{"formula": "triclinic In3Y3Se2S4", "sg": "P1, #1", "xc": "DFT-r2SCAN", "remark": "doubtful: this method may have relaxed the cell to another structure than the given one", "hole mass (harmonic mean over directions) [m_e]": 0.620, "shear modulus (Hill average) [GPa]": 12.38, "Young's modulus (Hill average) [GPa]": 30.62, "energy of mixing from YInSe2 and YInS2 in the R3m structure [meV/atom]": -5.216}
{"formula": "rhombohedral Bi3TaLi12O16", "sg": "R3m, #160", "xc": "DFT-PBEsol", "remark": "doubtful", "hole mass (harmonic mean over directions) [m_e]": 2.533}
{"formula": "tetragonal SnGe2Si5", "sg": "I-42m, #121", "xc": "optB88-vdW", "hole mass (harmonic mean over directions) [m_e]": 0.135, "median energy of the optical transitions [eV]": 3.318}
{"formula": "orthorhombic Al4InAs4Sb", "sg": "Imm2, #44", "xc": "EV93", "hole mass (harmonic mean over directions) [m_e]": 0.388}
{"formula": "orthorhombic Al10GaInSb2As10", "sg": "Fmm2, #42", "xc": "DFT-r2SCAN", "remark": "doubtful", "hole mass (harmonic mean over directions) [m_e]": 0.376}
{"formula": "orthorhombic IrAsTe", "sg": "Pca21, #29", "xc": "DFT-PBEsol", "hole mass (harmonic mean over directions) [m_e]": 0.336, "shear modulus (Hill average) [GPa]": 96.50, "Young's modulus (Hill average) [GPa]": 240.2, "Poisson's ratio (Hill average)": 0.244, "longitudinal speed of sound in a polycrystal [km/s]": 5.054}
{"formula": "orthorhombic B2Al3N5", "sg": "Imm2, #44", "xc": "DFT-r2SCAN", "remark": "doubtful", "hole mass (harmonic mean over directions) [m_e]": 0.801}
{"formula": "tetragonal HgAg2Br4", "sg": "I-4, #82", "xc": "r2SCAN+SOC", "hole mass (harmonic mean over directions) [m_e]": 0.712}
{"formula": "monoclinic BiScSb2Se6", "sg": "Cm, #8", "case": "two-dimensional structure, 2L", "xc": "r2SCAN+rVV10", "hole mass (harmonic mean over directions) [m_e]": 1.010}
{"formula": "orthorhombic Ag3AsSe4", "sg": "Pmn21, #31", "xc": "DFT-r2SCAN", "remark": "doubtful", "hole mass (harmonic mean over directions) [m_e]": 1.599}
{"formula": "monoclinic HgMgO2", "sg": "C2/c, #15", "xc": "DFT-r2SCAN", "remark": "doubtful", "hole mass (harmonic mean over directions) [m_e]": 1.099}
{"formula": "orthorhombic Bi2Ca4SrO2", "sg": "Pmm2, #25", "xc": "DFT-PBEsol", "hole mass (harmonic mean over directions) [m_e]": 0.166, "shear modulus (Hill average) [GPa]": 31.70, "Young's modulus (Hill average) [GPa]": 79.14, "highest zone-centre vibration of the computed cell [cm⁻¹]": 420.1, "energy of mixing from Sr5Bi2O2 and Ca5Bi2O2 in the P4/mmm structure [meV/atom]": 9.630, "Poisson's ratio (Hill average)": 0.248}
{"formula": "monoclinic Zn2Cu4SiGeS8", "sg": "C2, #5", "xc": "sX-LDA", "hole mass (harmonic mean over directions) [m_e]": 0.577}
{"formula": "orthorhombic Sn5Ge3O8", "sg": "Pmm2, #25", "xc": "rev-vdW-DF2", "hole mass (harmonic mean over directions) [m_e]": 1.299}
{"formula": "Sn4HfZr3S12", "sg": "Pm", "xc": "DFT-r2SCAN", "hole mass (harmonic mean over directions) [m_e]": 0.691, "energy of mixing from SnZrS3 and SnHfS3 in the Pnma structure [meV/atom]": 0.215}
{"formula": "orthorhombic SnCuYS3", "sg": "Ama2, #40", "xc": "SOGGA11", "hole mass (harmonic mean over directions) [m_e]": 0.696, "median energy of the optical transitions [eV]": 4.018}
{"formula": "Ca4Bi2O", "sg": "I4/mmm", "xc": "DFT-PBEsol", "hole mass (harmonic mean over directions) [m_e]": 0.177}
{"formula": "orthorhombic ZnHgS2", "sg": "Pmc21, #26", "xc": "DFT-PBEsol", "hole mass (harmonic mean over directions) [m_e]": 0.213, "shear modulus (Hill average) [GPa]": 23.32, "Young's modulus (Hill average) [GPa]": 62.81, "Poisson's ratio (Hill average)": 0.346, "longitudinal speed of sound in a polycrystal [km/s]": 3.996}
{"formula": "tetragonal CaSr4O5", "sg": "I4/m, #87", "xc": "vdW-DF", "hole mass (harmonic mean over directions) [m_e]": 0.877}
{"formula": "monoclinic Ca4O3F2", "sg": "C2/m, #12", "xc": "DFT-r2SCAN", "remark": "doubtful", "hole mass (harmonic mean over directions) [m_e]": 1.702}
{"formula": "tetragonal Al4GaN5", "sg": "I-4, #82", "xc": "rev-vdW-DF2", "hole mass (harmonic mean over directions) [m_e]": 0.636}
{"formula": "monoclinic K2SbBr5", "sg": "C2, #5", "xc": "DFT-r2SCAN", "hole mass (harmonic mean over directions) [m_e]": 1.315}
{"formula": "monoclinic Mg2SrI6", "sg": "C2/m, #12", "xc": "r2SCAN+D3(BJ)", "hole mass (harmonic mean over directions) [m_e]": 0.754}
{"formula": "monoclinic AlIn2PSbAs", "sg": "Pm, #6", "xc": "DFT-r2SCAN", "hole mass (harmonic mean over directions) [m_e]": 0.119, "median energy of the optical transitions [eV]": 3.974, "energy of mixing from In2AlPAs2 and In2AlPSb2 in the Pm structure [meV/atom]": 4.465}
{"formula": "GaB4As3PSb", "sg": "P1", "xc": "DFT-HSE06", "hole mass (harmonic mean over directions) [m_e]": 0.233, "energy of mixing from GaB4P4Sb and GaB4As4Sb in the I-4 structure [meV/atom]": 1.670}
{"formula": "orthorhombic SbAsTe3", "sg": "Pnma, #62", "xc": "TASK", "hole mass (harmonic mean over directions) [m_e]": 0.277}
{"formula": "monoclinic Au2Sc2Ba2Te3Se3", "sg": "Pm, #6", "xc": "DFT-r2SCAN", "hole mass (harmonic mean over directions) [m_e]": 0.343, "energy of mixing from BaScAuTe3 and BaScAuSe3 in the P21/m structure [meV/atom]": 56.00}
{"formula": "InSbS", "sg": "Cm", "xc": "TASK", "hole mass (harmonic mean over directions) [m_e]": 0.574}
{"formula": "tetragonal CdLiCsTe2", "sg": "I-4m2, #119", "xc": "optB88-vdW", "hole mass (harmonic mean over directions) [m_e]": 0.469}
{"formula": "Ni2V2O7", "sg": "C2/c", "xc": "HSEsol", "remark": "not the ground state; doubtful", "hole mass (harmonic mean over directions) [m_e]": 2.164}
{"formula": "monoclinic ZnCd3S3Se", "sg": "Cm, #8", "xc": "DFT-PBEsol", "hole mass (harmonic mean over directions) [m_e]": 0.300, "shear modulus (Hill average) [GPa]": 19.26, "Young's modulus (Hill average) [GPa]": 52.28, "Poisson's ratio (Hill average)": 0.357, "longitudinal speed of sound in a polycrystal [km/s]": 4.172}
{"formula": "monoclinic CdPb4Te5", "sg": "C2/m, #12", "xc": "DFT-r2SCAN", "hole mass (harmonic mean over directions) [m_e]": 0.209}